Calculated properties

NiAs-type RhTe(10-10)/cubic La2O3(110) interface / r²SCAN+rVV10 / shortest interatomic distance across the interface: 2.23 Å / dipole-induced potential shift at the interface: 1.63 eV
Ag(001) on SiO2(110) (rutile structure) / r²SCAN+rVV10 (remark: this method failed a lab check: a work of adhesion's change between two substrates) / work of interfacial separation per unit area: 0.82 J/m² / interfacial work of adhesion (bounded above by 2γ of the metal): 0.82 J/m² / θc: 112 °; vs experiment: Ag on SiO2: work of adhesion = 0.174 J/m² (1373 K, liquid metal, in He-5%H2, sessile drop)